First-principles data

1. BN (F-43m), B on N's site, net spin 1 μB at charge -1 and 0 μB at charge -2: r²SCAN (remark: such energies were too low in their lab check) vertical transition energy for radiative electron capture, initial charge state -1 0.94 eV, vertical photoionisation energy for electron release from charge state -2 2.42 eV, vertical emission energy for radiative hole capture at charge state -2 2.57 eV, vertical optical ionization energy, hole to the valence band, initial charge state -1 4.05 eV
2. amorphous ZnSnO3, reaction Sn-O + H2 → Sn-H + H-O of one molecule with one Sn-O bond, at one 1.96 Å bond picked for a low transition state, with the attacked Sn bonded to 5 O, and the leaving O to 2 Zn and 1 Sn at angles of 104° and 124° to the bond: PBE0-D3(BJ) on r2SCAN+rVV10 geometries (remark: not checked against measurements; a learned potential made the glass; the search is unsure in glasses with a metal; the energy may include a settling of the glass) encounter complex energy relative to the infinitely separated molecule and glass 0.67 eV
3. amorphous indium gallium zinc oxide with an atomic ratio of In:Ga:Zn = 1:2:1, O atom (bonded to 2 Ga and 1 Zn; to 3 Ga and 1 Zn without the defect; 2.82 Å from the defect) at an O vacancy (charge 0; the missing O was bonded to 1 In and 2 Ga; nearest metals Ga at 1.5 Å, Ga at 1.6 Å, In at 2.3 Å, Zn at 2.9 Å and Zn at 2.9 Å): r²SCAN (remark: such values missed their lab check; a learned potential made the glass) C_Q(¹⁷O) 3.84 MHz, ηQ 0.65
4. rutile GeO2 (P4_2/mnm), Zn-for-Ge substitution, charge +1, spin 3/2, about C2h symmetry, nucleus: Ge with 6 O at 1.82 to 1.93 Å, 1.93 Å from the atom with the most spin, mean of 2 alike: HSE ⁷³Ge NQCC (eQV_zz/h) 19.6 MHz, quadrupolar asymmetry parameter ηQ 0.28, net unpaired spin inside the atomic Voronoi polyhedron -0.009 electrons, l = 0 projected spin population in the atom's PAW sphere -0.005 electrons, integrated p spin density inside the atomic PAW sphere -0.009 electrons, d-projected spin magnetization within the atom's PAW sphere -0.001 electrons
5. S replacing one Si atom near the interface of the SiO2/Si(001) stack after H addition, distance from interface 1 into the Si: 4.0 Å: r²SCAN (remark: one site in one model; not checked against measurements) passivation energy relative to H2 molecules (negative if exothermic) with the Fermi level at Si midgap -0.56 eV
6. gas-phase reaction SiH(CH3)3 + HBr → SiHBr(CH3)2 + CH4: transition-state theory with Eckart tunneling on PBE0-D3(BJ)//ωB97X-D3(BJ) (remark: the same calculation in ωB97M-V missed its lab check on rates) log₁₀[k∞(100 °C)/(cm³ molec⁻¹ s⁻¹)] -30.7, log₁₀[k∞(200 °C)/(cm³ molec⁻¹ s⁻¹)] -26.9, log₁₀[k∞(300 °C)/(cm³ molec⁻¹ s⁻¹)] -24.5, log₁₀[k∞(400 °C)/(cm³ molec⁻¹ s⁻¹)] -22.7
7. second transition state in the aqueous cleavage of the Ge-Ge bond of GeH2(OH)-GeH3 (a cluster model of germanium) by water (helped by NH3), 3 further explicit waters, etchant at 1 mol/L, associative path; at this point: Ge-Ge breaks: B3LYP-D4/C-PCM Ge-Ge bond distance (bond to the leaving group) 3.208 angstrom, magnitude of the imaginary wavenumber 60 1/cm
8. low-cristobalite SiO2(101) (single-silanol coverage: 4.9 nm⁻²), band of the torsion of CH3 bonded to N (mixed with the skeletal bend at Hf bonded to three N and O; rock of CH3 bonded to N; 2 modes per cell) at the reacting site after the step Zn-O-H* + Hf(NMe2)4 → Zn-O-Hf(NMe2)3* + HNMe2 (earlier: ZnMe2 binds at O-H and loses Me as CH4, then H2O replaces the grafted group's Me with OH, releasing CH4), A_cell = 1.6 nm²: r2SCAN+rVV10 (remark: not checked against measurements; the product may have lower forms) surface-normal component of the infrared intensity per cell 2.3 km/mol
9. β-Si3N4(0001) with 6.0 × 10¹⁴ F/cm² and 6.0 × 10¹⁴ NH/cm², etch step (*N)SiF3 + HF(g) + NH3(g) → *NH + NH3(g) + SiF4(g) (HF breaking the last Si-N back bond, with NH3 as the proton's relay; once the site has reacted with 2 HF), 1.50 nm² slab model: HSE06-D3(BJ)//r2SCAN+rVV10 (remark: one edge is a state of the slab's back) theoretical band gap of the thin slab before the reaction step, including surface states 4.99 eV, slab HOMO energy vs. vacuum before the reaction step -7.04 eV, slab LUMO energy vs. vacuum before the reaction step -2.06 eV, theoretical electronic band gap of the thin slab model at the end of the step, including surface states, with any evolved gas removed 4.99 eV, highest occupied energy level of the slab relative to vacuum after the reaction step and removal of any gaseous product -6.74 eV, E_LUMO of the reacted slab (E_vac = 0, any gas product removed) -1.74 eV
10. the reaction Ni(CH2CHCH2)(Cp)* → Ni(CH2CHCH2)* + (Cp)* on Ni/Si-terminated NiSi(111) precovered with 1.7 CH2CHCH2 per nm², 1.16 nm² cell: harmonic transition-state theory on RPBE//rev-vdW-DF2 (remark: no saddle, and the path may rise further; may be too fast, as any rise to the separated fragments isn't counted) log10 of the forward rate constant in s⁻¹ at 200 °C 7.0, log10 of the forward rate constant in s⁻¹ at 300 °C 7.8, log10 of the forward rate constant in s⁻¹ at 400 °C 8.4, log10 of the unblocked reaction probability per gas-surface encounter at 300 °C (no blocking by the layer) -8.0
11. baddeleyite-type HfO2, Ba-for-Hf substitution neighboring a Ta-for-Hf substitution, charge 0, spin 1/2, about C1 symmetry, nucleus: O with 1 O at 2.04 Å and 4 Hf at 2.13 to 2.77 Å, with the most spin: DD-PBE0 on HSE06 geometries (remark: this charge is never the stable one) isotropic ¹⁷O HFCC -80.1 MHz, axial component of the ¹⁷O hyperfine tensor, (A∥ − A_iso)/2 -86.3 MHz, eQV_zz/h at the ¹⁷O nucleus -7.36 MHz, net unpaired spin inside the atomic Voronoi polyhedron 0.523 electrons
12. bare AlN(10-10), C atom (bonded to F and 2 C, and to Al of the surface) of intact adsorbed hexafluorobutadiene, coverage 1.08 per nm²: PBEsol ΔSCF on r2SCAN+rVV10 geometries (remark: not checked against measurements; at best metastable, as a reacted form is lower) carbon 1s core-level binding-energy shift relative to carbon bonded to 2 carbon and F in gaseous C4F6 -2.65 eV
13. gas-phase TS for protolytic formation of AlH(CH3CH2O)(CH3) from AlH(CH3)2 and CH3CH2OH with release of CH4, on the singlet surface: ωB97X-D3(BJ) bond-breaking Al···C distance 2.13 angstrom, Mayer bond order for the Al-C bond being cleaved 0.66, bond-breaking H···O distance 1.20 angstrom, Mayer bond order for the H-O bond being cleaved 0.46, incipient Al–O bond distance 1.87 angstrom, MBO(Al···O) for the bond being formed 0.61
14. clean TiN(100), Zr atom (in Cl3Zr; bonded to 3 Cl, and to N of the surface) of the adsorbed product of the step ZrCl4 → ZrCl3* + Cl*, coverage 0.86 × 10¹⁴ cm⁻²: RPBE ΔSCF on r2SCAN+rVV10 geometries (remark: its lab check passed, but had no case like this; its calibration, in a metal, may not carry over; the product may have lower forms; less sure for a transition metal in a compound) Zr 3d5/2 core-level binding energy (CLBE, Fermi-level reference, aligned to one measured peak) 180.21 eV
15. hydrogen-passivated (2×1) reconstruction of the germanium (001) surface, outside the reaction site, reaction SnH3* + H* → SnH2* + H2(g) (elimination from an adsorbed fragment; the group's H leaves with the other site's H) at the two atoms of one dimer (Ge-SnH3 and Ge-H), lateral cell area of 2.56 nm²: r2SCAN+rVV10 d(H–H) at the TS (bond formed) 0.78 angstrom, TS bond length of the Sn–H bond that is cleaved 2.33 angstrom, TS bond length of the Ge–H bond that is cleaved 2.53 angstrom, lower bound on the imaginary mode frequency at the first-order saddle point 192 1/cm
16. (CH3)2NNH2* dissociating to N(CH3)2* + NH2* on Mo(110) carrying 1.7 preadsorbed ethylbenzene per square nanometre, 1.75 nm² cell, PhEt: ethylbenzene: rev-vdW-DF2 (remark: this method missed its lab check on clean surfaces' barriers; the search may have missed a lower arrangement of the layer; any barrier to entering the layer is left out) transition-state energy relative to the gas-phase reactant -0.90 eV
17. amorphous In-Ga-Zn oxide (In:Ga:Zn = 4:1:1), random atom, defect-free: r2SCAN ΔSCF (remark: not checked against measurements; a learned potential made the glass) mean O 1s binding-energy shift of the 3 sites coordinated by 2 In and 2 Zn, referenced to the mean for O in the defect-free film 0.09 eV, O 1s core-level shift (CLS) averaged over the 6 sites with 3 In as bonded neighbours and referenced to the mean O binding energy in the defect-free film -0.39 eV, mean O 1s binding-energy shift of the 4 sites coordinated by 3 In and 1 Ga, referenced to the mean for O in the defect-free film 0.37 eV, mean O 1s binding-energy shift of the 12 sites coordinated by 3 In and 1 Zn, referenced to the mean for O in the defect-free film -0.12 eV, O 1s core-level shift (CLS) averaged over the 8 sites with 4 In as bonded neighbours and referenced to the mean O binding energy in the defect-free film -0.10 eV, site-averaged O 1s CLS in 1 In + 1 Ga + 1 Zn coordination (3 sites, site BE minus mean O BE in the defect-free film) 0.39 eV
18. B4 ZnO, P-for-O substitution, spin state with total moment 1 μB for defect charge +6 and 0 μB for defect charge +5: HSE (remark: it has rearranged away from the named sites; the same atoms are lower as another defect; an unsure charge correction; one vibration describes it poorly; such barriers missed their lab check, and real ones can be far lower) Marcus-theory energy barrier to electron capture, initial charge +6 0.47 eV, hole capture barrier Eb (classical, CCD, initial charge state q = +5) 0.27 eV, ΔEb for h⁺ capture (Marcus), initial charge state +5 0.24 eV
19. α-GaN, Ga vacancy defect neighboring an interstitial F atom, spin state with total moment 2 μB for defect charge 0 and 1 μB for defect charge -1: r²SCAN (remark: the same atoms are lower as another defect; the spin is unsure; from an extrapolated curve; such barriers missed their lab check, and real ones can be far lower) Eb,n (classical, CC diagram, q = 0 before capture) 0.57 eV, hole capture barrier Eb (classical, CCD, initial charge state q = -1) 0.45 eV
20. amorphous In-Ga-Zn oxide (In:Ga:Zn = 3:1:2), O atom (bonded to 2 In, 1 Ga and 1 Zn; 3.38 Å from the defect) at interstitial H (charge -1; as a hydroxyl; nearest metals Zn at 2.6 Å, In at 2.8 Å, Ga at 2.8 Å, In at 2.8 Å and Zn at 2.9 Å): r²SCAN (remark: not checked against measurements; a learned potential made the glass; it may ionize in a larger cell; metals trap two of the electrons, and in HSE06 such forms are almost never as stable as charge +1; without the cell's charged background, about 0.2 eV higher per unit of positive charge; with the core hole its sign may differ) initial-state chemical shift of the O 1s binding energy from its mean in the defect-free film 0.25 eV, ΔEB(O 1s, initial state) with respect to the same site in the defect-free cell 0.12 eV
21. hexagonal Pd2Si (P-62m), Be-for-Si substitution, lowest of the nonequivalent sites, elemental-reference or zero-vacancy-energy bounds for the rich limits, equilibrium with other compounds disregarded: PBEsol on r2SCAN geometries (remark: not checked against measurements) defect formation energy of dissolved Be, Pd-rich chemical potentials, bulk Be reference -1.34 eV, defect formation energy of dissolved Be, Si-rich chemical potentials, bulk Be reference 0.95 eV
22. amorphous Ga-Zn oxide (Ga:Zn = 2:1), Ga atom (bonded to 4 O at 1.83 to 1.87 Å) (the higher in coupling of 2 such), defect-free, quenched sample 3: r2SCAN with semicore states (remark: such values missed their lab check; a learned potential made the glass) C_Q(⁷¹Ga) -11.3 MHz
23. glassy Ga2O3, O atom (bonded to 3 Ga; 3.66 Å from the defect) at interstitial H (charge -1; as a hydroxyl; nearest metals Ga at 2.5 Å, Ga at 2.5 Å, Ga at 2.7 Å, Ga at 3.2 Å and Ga at 3.2 Å): LAK on r2SCAN geometries (remark: such values missed their lab check; a learned potential made the glass; metals trap two of the electrons) C_Q(¹⁷O) 3.64 MHz
24. cubic diamond (C), substitutional Mn, charge 0, spin 1/2, about D2d symmetry, nucleus: C with 4 C at 1.51 to 1.55 Å, 2.55 Å from the atom with the most spin, mean of 4 alike: HSE A(¹³C) principal value (smallest in magnitude) 21.0 MHz, middle principal component of the carbon-13 HFC tensor (ordered by magnitude) 21.3 MHz, A(¹³C) principal value (largest in magnitude) 28.3 MHz, core spin-polarisation contribution to the ¹³C Fermi contact term -1.43 MHz
25. gaseous BiF5, name: bismuth pentafluoride: binary-encounter-Bethe (BEB) theory on G0W0 levels//ωB97X-D3(BJ) (remark: not checked against measurements) electron-impact TICS at 20 eV 1.16 Å², electron-impact TICS at 30 eV 3.99 Å², electron-impact TICS at 50 eV 7.13 Å², electron-impact TICS at 70 eV 8.49 Å², electron-impact TICS at 100 eV 9.13 Å², electron-impact TICS at 200 eV 8.40 Å²
26. orthorhombic Cu3Al (Pmmn), freestanding nanowire (growth direction [001], diameter 0.74 nm), stoichiometry Al4Cu12, 16 atoms per cell along the wire, b longer than a: r²SCAN (remark: this method missed its lab check on elements' work functions) work function 4.51 eV
27. free-standing rutile (P42/mnm) TiO2(110) slab with 6 cation layers, 2×1 supercell, non-passivated, 2 Sc_Ti and 1 V_O in each 38 Å² cell, dopants placed in the outermost cation layer: LDA on r2SCAN+rVV10 geometries (remark: not checked against measurements) solution energy (taking up bixbyite Sc2O3 and giving off rutile TiO2) 0.653 eV per Sc, change in vacuum-level offset upon doping (face nearer the dopants minus far face) -0.62 eV
28. the reaction Si2Cl6* → SiCl2SiCl3* + Cl* on Si-terminated NbSi2(10-12) precovered with 6.5 CH3 per nm², 1.53 nm² cell: rev-vdW-DF2 (remark: this method missed its lab check on clean surfaces' barriers; the surface itself rearranges; the layer rearranges into a higher form than its reference, and a lower one may exist; may include a further rebuilding of the surface; no saddle, and the path may rise further) Ea along the proposed path (from the adsorbed reactant) 1.66 eV
29. amorphous indium gallium zinc oxide with an atomic ratio of In:Ga:Zn = 10:1:1, O atom (bonded to 2 In and 2 Zn at 1.92 to 2.24 Å), quenched, defect-free, sample ID 6: r2SCAN with semicore states (remark: such values missed their lab check; a learned potential made the glass) C_Q(¹⁷O) 1.56 MHz
30. SiH3CH3(ads) → CH3(ads) + SiH3(ads) on Si-terminated MoSi2(112) (tetragonal phase) precovered with 6.5×10¹⁴ Br atoms/cm², lateral cell area: 1.24 nm²: r2SCAN+rVV10//rev-vdW-DF2 (remark: not checked against measurements; the surface itself rearranges; the layer rearranges into a higher form than its reference, and a lower one may exist; the layer has a lower arrangement that the search missed) ΔE_rxn (species adsorbed separately) -0.24 eV
31. bixbyite In2O3, W-for-In substitution neighboring an In vacancy defect, charge +1, spin 1/2, on the In site with 6 O at a mean 2.18 Å and the In site with 6 O at a mean 2.19 Å, about C1 symmetry, nucleus: O with 3 In at 2.16 to 2.30 Å, with the most spin: HSE (remark: this charge is never the stable one) isotropic ¹⁷O HFCC -44.8 MHz, axial component of the ¹⁷O hyperfine tensor, (A∥ − A_iso)/2 -129 MHz, eQV_zz/h at the ¹⁷O nucleus -14.3 MHz, quadrupolar asymmetry parameter ηQ 0.18, net unpaired spin inside the atomic Voronoi polyhedron 0.891 electrons, l = 0 projected spin population in the atom's PAW sphere 0.012 electrons
32. added oxygen atom in amorphous Ti60Ni40, single model cell, deepest site, distances to Ti of 1.99, 2.07, 2.07, 2.11, 2.14, 2.19 Å, excluding zero-point vibrations: PBEsol on rescaled r2SCAN geometries (remark: not checked against measurements; a learned potential made the glass) ΔE_sol per atom from triplet O2(g) at the lowest-energy site -5.79 eV